Calculated properties

| Crystal | Symmetry | Method | Remark | Bulk modulus [GPa] |
|---|---|---|---|---|
| Au₃TaSe₂Te₂ | Cmm2 | PBEsol | - | 33 |
| La2GaTe | P4/mmm | PET-OMat-S (machine-learned potential) | - | 47 |
| CsRbPdH₄ | Pmmm | LC-ωPBE | - | 14 |
| LaZnGe₂Si | I4mm | MACE-MPA-0 (machine-learned potential) | - | 68 |
| LiIrSe₂ | P3̄m1 | SevenNet-l3i5 (machine-learned potential) | - | 50 |
| KNaAu2S2 | Amm2 | HSE06 | - | 12 |
| Mg₄TeS₃ | Cm | PBEsol | - | 50 |
| Ti₂Ge₂O₇ | C2/m | MACE-MPA-0 (machine-learned potential) | doubtful: it relaxed to a cell whose proportions differ from the given one's by over 8% | 147 |